Computed values

According to GGA-PBEsol, Ba2HfZrO6 (Fm-3m) has a lowest optical phonon at the zone centre (negative if imaginary) of -26.36 cm⁻¹.
According to LDA+U, AgCuAl$_{2}$O$_{4}$ (P$\bar{6}$m2, #187) (-3.6% biaxial strain parallel to (0001), zero out-of-plane strain) has a lowest optical phonon at the zone centre (negative if imaginary) of 51.43 cm⁻¹, a mean electronic relative permittivity of 5.541, a long-wavelength refractive index (mean over directions) of 2.354 and a birefringence (extraordinary less ordinary index) of -0.198.
At the PET-OMat-S (machine-learned potential) level, Y$_{3}$Fe$_{2}$Cd (P4/mmm, #123) shows a lowest optical phonon at the zone centre (negative if imaginary) of 52.89 cm⁻¹.
According to PET-OMat-S (machine-learned potential), YNi$_{4}$Ga (Cmmm, #65) has a lowest optical phonon at the zone centre (negative if imaginary) of 106.3 cm⁻¹.